Ba<sub>2</sub>LaTaAs<sub>5</sub> (P2<sub>1</sub>/m) by r2SCAN meta-GGA -> density 6.75 g/cm³, energy relative to competing phases 39 meV/atom, cohesive energy E<sub>c</sub> 4.51 eV atom⁻¹, DOS at E<sub>F</sub> 0.39 per eV per atom